Computed values

Calculations on HCOOH(ads) → HCO(ads) + OH(ads) on Cp-precovered Ir(111) (1.9 (Cp) per nm²) (1.61 nm² cell) with optB88-vdW//rev-vdW-DF2 (remark: the same calculation in rev-vdW-DF2 missed its lab check on clean surfaces' barriers; the layer has a lower arrangement that the search missed; the clean surface's cell may differ in width) yield a change in transition-state energy from the clean surface, with both energies relative to the gas of 0.01 eV.